When C36 TaZn2 (space group P63/mmc) is calculated with DFT-r2SCAN, the mass density is 11.87 g cm⁻³, the E_hull (compound itself excluded from the hull) is -33 meV atom⁻¹, the energy of cohesion is 3.76 eV atom⁻¹ and the Fermi-level density of states is 0.30 per eV per atom.